Calculated properties

1. zinc titanium nitride ZnTiN₂ [I4₁/amd]: PET-MAD-S 1.6 (machine-learned potential) mean atomic volume 10 Å³/atom
2. intermetallic Co₇Sn [Fm3̄m]: PBEsol mean atomic volume 11 Å³/atom
3. Ta₂Te₈ICl [C2]: r2SCAN+D3(BJ) mean atomic volume 31 Å³/atom
4. intermetallic ZrSc₂Ti₃Sn₃ [Amm2]: HSE06 mean atomic volume 21 Å³/atom